monoclinic Cu6AsPS8 in Pm | HSE06 (remark: doubtful: it includes the strain energy of another functional's geometry) | energy of mixing from Cu3PS4 and Cu3AsS4 in the Pmn21 structure 0.018 meV/atom